DFT results

Compound  Symmetry  Case  Method  Remark  Result
gas-phase dissociative electron attachment e⁻ + Pt(PMe3) → Pt⁻ + PMe3  -  -  r²SCAN-D4//ωB97X-D3(BJ)  not checked against measurements; includes a large, rough spin-orbit shift  thermochemical threshold energy at 0 K 1.43 eV
titanium nitride  Fm-3m  1/2[1-10](110) slip, 2% biaxial compressive strain in the plane  r²SCAN  not checked against measurements  unstable stacking fault energy (relaxed only along the normal) 1559 mJ/m²; fraction of the slip at the energy's maximum (relaxed only along the normal) 0.5; greatest restoring stress (relaxed only along the normal) 26.25 GPa
a free-standing (111) film of 5 cation layers cut from cubic (Fm-3m) ZrO2  -  at +1.5% biaxial strain, bare, held to its symmetry  r²SCAN+rVV10  not checked against measurements  energy of the equally strained crystal that it was cut from relative to the bulk monoclinic (P21/c) phase without strain 152.1 meV per cation
ion-pair production in the gas phase (e + V(SH)3 → V(SH)2⁺ + SH⁻ + e)  -  -  B2GP-PLYP-D3(BJ)//ωB97X-D3(BJ)  not checked against measurements; spin-contaminated  thermochemical threshold energy at 0 K 8.76 eV
Lu-doped wurtzite Al0.67Sc0.33N with Lu on 4.17% of cation sites  -  relaxed lattice parameters and positions (zero stress), one Al30Sc16Lu2N48 SQS, no configurational averaging  HSE06  -  longitudinal sound speed along c at open circuit 8.20 km/s
the bcc Mo(110) / 4 atomic planes of Mo2N (fcc metal with ordered N in half of its octahedral holes)(001) / bcc Mo(110) junction  -  listed from the bottom up, matched at 8:3:8 surface cells, strained by up to 3.2%, each crystal's close-packed rows turned from the last one's by 8° then 8°  PBEsol  the same calculation in r2SCAN missed its lab check; an idealized interface; a layer is distorted or partly rebuilt; a lower structure may exist  work of adhesion (between the Mo2N and the upper Mo) 4.37 J/m²
gaseous ZnMe(GeH3)⁺  -  doublet, cation of: (germyl)(methyl)zinc  ωB97X-D3(BJ)  -  Zn-C distance 2.015 Å; Zn-Ge distance 2.566 Å; C-Zn-Ge angle 180 degrees
Ca-doped antipolar orthorhombic Pbca Hf0.5Zr0.5O2 with 3.12% Ca on the cation sites and 1.56% charge-compensating O vacancies on the O sites  -  polar-phase (001) in-plane lattice, ε∥ = +3%, this phase in its lowest-energy epitaxial orientation, single quasirandom Zr16Hf15CaO63 supercell  LDA  not checked against measurements  energy relative to the polar Pca21 film -36.3 meV per formula unit
the gas-phase ligand exchange Ti(N(CH3)2)2Cl2 + AlH3 → TiH(N(CH3)2)Cl2 + AlH2(N(CH3)2)  -  -  ωB97X-D3(BJ)  -  Ti-N distance (reacting bond in the first reactant) 1.84 Å; Ti-N Mayer bond order (reacting bond in the first reactant) 1.15; Hirshfeld charge on the Ti in the first reactant 0.45 e; Al-H distance (reacting bond in the second reactant) 1.59 Å; Al-H Mayer bond order (reacting bond in the second reactant) 0.95; Hirshfeld charge on the Al in the second reactant 0.49 e
bare W(110)  -  surface W atom (bonded to 10 W, and to Si of the adsorbate; level with the adsorbate-free surface's top heavy atom) beside reacted SiF4 (split into F3Si (on W) and F (on W)), coverage 0.88 per nm²  r²SCAN ΔSCF on r²SCAN+rVV10 geometries  its lab check passed, but had no case like this; other products may be lower  core-level W 4f7/2 binding energy (from the Fermi level, calibrated to one measured line) 30.85 eV; core-level W 4f7/2 binding-energy shift (relative to the substrate's own line) -0.54 eV; initial-state part of the W 4f7/2 shift (relative to the substrate's own line) -0.47 eV; final-state (screening) part of the W 4f7/2 shift (relative to the substrate's own line) -0.07 eV
transition state in the aqueous oxidation of the Ge-H bond of Ge(GeH3)2(OH)-H (a cluster model of germanium) by H2O2  -  3 further explicit waters, etchant at 1 mol/L, one-step oxidation; at this point: Ge-O forms, H-O forms, Ge-H breaks, O-O breaks and H transfer  ωB97M-V/SMD//B3LYP-D4  probably too high, as this functional overestimates saddles with a long O-O bond  Ge-H Wiberg bond order (bond to the leaving group) 0.61; intrinsic atomic orbital charge on the central Ge 0.59 e; intrinsic atomic orbital charge on the leaving H 0.01 e; Ge-O Wiberg bond order (forming bond) 0.11
gas-phase dissociative ionization e⁻ + MoO2EtCl → MoO2Cl⁺ + C2H5 + 2 e⁻  -  -  B2GP-PLYP-D3(BJ)//ωB97X-D3(BJ)  not checked against measurements  thermochemical threshold energy at 0 K 12.03 eV
single He atom on freestanding 1L h-BN with one V_B defect  -  physisorbed configuration  rev-vdW-DF2 on r²SCAN+rVV10 geometries  -  net spin moment 1 μB; size of the largest atomic moment that opposes the main one (in its PAW sphere) 0.38 μB; size of the largest atomic moment (in its PAW sphere) 0.52 μB
(110)-oriented SrTiO3/BaTiO3 perovskite superlattice  -  1/1 cation-layer stacking, stress-free, Pm symmetry  DD-PBE0 on r²SCAN+rVV10 geometries  not checked against measurements  theoretical band gap 3.52 eV
EtOH adsorbed on α-cristobalite SiO2(101) with 2.4 OSiMe3 and 2.4 OH per nm²  -  coverage 0.61 × 10¹⁴ cm⁻², molecular state  RPA@PBEsol//r²SCAN+rVV10  not checked against measurements; one of several forms of this termination  adsorption energy (negative if bound) -0.61 eV
Ge4Se3S  P-1  Cl on S's site, an ordered alloy  r²SCAN+rVV10  -  Bader charge of the Cl atom (defect charge +1) -0.61 e